* MgMo₂Si₂ [P4/mbm], (100) facet, 13.2 Å film: DFT-HSE06 calculated energy band gap 0.00 eV
* Sb₂Se₃, 2D sheet: DFT-PBEsol IP 4.97 eV